First-principles data

- CH3CH2O adsorbed on Ir(111) precovered with 2.9 CH2CHCH2 per nm², 1.03 nm² cell: rev-vdW-DF2 (remark: this method missed its lab check on clean surfaces; the layer rearranges into a higher form than its reference, and a lower one may exist) formation energy (against CH4(g), H2O(g) and H2(g)) 1.57 eV, change in adsorption energy from the clean surface (positive if weaker) 0.09 eV
- cubic boron nitride, $\mathrm{C_{B}}$-$\mathrm{V_{B}}$, charge 0, Cs symmetry: r2SCAN bond length C-N (the shortest at the defect) 1.403 Å, net spin moment 2 μB
- H$_{3}$O⁺-promoted hydrolysis of the Si–N bond of the Si3N4 model cluster Si(NH$_{2}$)$_{3}$-NH$_{2}$ in water, no further explicit waters, etchant at 1 mol/L, associative path: ωB97M-V/C-PCM//B3LYP-D4 (remark: this method missed its lab check; the change with temperature is unreliable; with so few waters the barrier may be far off; ωB97M-V's Si-N barriers are far below those from measured etch rates) log10 of the Eyring rate per bond in s⁻¹ (80 °C, 1 mol/L of etchant) 4.0, log10 of the Eyring rate per bond in s⁻¹ (160 °C, 1 mol/L of etchant) 5.4
- sapphire (aluminum(III) oxide), $\mathrm{C_{Al}}$-$\mathrm{Hf_{Al}}$, charge +1, spin 1/2, about C3 symmetry, nucleus: O with 2 Al at 1.77 to 1.80 Å and 1 Hf at 1.99 Å, 2.65 Å from the atom with the most spin, mean of 3 alike: HSE06 (remark: this charge is never the stable one) isotropic ¹⁷O hyperfine coupling a -6.78 MHz, axial ¹⁷O hyperfine coupling b (A∥ = a + 2b) -3.05 MHz, quadrupole coupling eQVzz/h of ¹⁷O -2.98 MHz, field-gradient asymmetry η 0.49, net spin on the atom (in its Voronoi cell) 0.019 electrons, net s spin on the atom (in its PAW sphere) 0.001 electrons
- ZnBr$_{2}$ (CdI$_{2}$ type) on ZrS$_{2}$ as a parallel bilayer in the laterally shifted AbC BcA stacking, sites lettered from the bottom, anions in capitals, strained to a common lattice: rev-vdW-DF2 (remark: not checked against measurements) calculated band gap 1.20 eV
- MoF6 adsorbed on Si-terminated Mo3Si(110) precovered with 17.7 Mo per nm², 1.35 nm² cell: r²SCAN+rVV10//rev-vdW-DF2 (remark: the same calculation in rev-vdW-DF2 missed its lab check on clean surfaces; it may split as it lands) adsorption energy (negative if bound) -6.48 eV
- W_3 cluster on the clean m-WO$_{3}$(001) surface, lowest form found, unreacted with the surface: PBEsol (remark: the same calculation in r2SCAN+rVV10 missed its lab check; may include a change of the surface itself; an atom lies within the surface; includes the cost of raising sunken adatoms to the surface; rests on an intact structure that is metastable against reacting with the surface; the flat form may be barely stable, or a saddle; the flat form isn't level) binding energy per atom against isolated adatoms (positive if bound) -0.45 eV, energy to detach one atom as an isolated adatom -0.37 eV
- Ga on As's site near the interface of Al2O3 on cation-terminated In0.5Ga0.5As(001), 4.7 Å into the In0.5Ga0.5As from interface 2, the lower cation-terminated (001) face of In0.5Ga0.5As against Al2O3, at a site bonded to 2 Ga + 2 In: HISS (remark: one site in one model; one charge is only metastable; the same calculation in HSE06 missed its lab check) transition level above valence band of In0.5Ga0.5As (-1/-2) 0.88 eV